First-principles data

When an O atom (bonded to 2 In and 2 Zn; to 1 In and 2 Zn without the defect; 3.43 Å from the defect) at interstitial H (charge -1; as a hydroxyl; nearest metals Zn at 2.4 Å, Zn at 2.5 Å, Zn at 2.6 Å, In at 3.1 Å and Ga at 3.3 Å) in low-density amorphous InGaZnO4 (5.24 g/cm³) is calculated with HSE06 on r2SCAN geometries (remark: such values missed their lab check; a learned potential made the glass; metals trap two of the electrons, and in HSE06 such forms are almost never as stable as charge +1; includes a lasting rearrangement of the glass; the sign means little, as η is near 1), the NQCC C_Q for ¹⁷O is -3.74 MHz.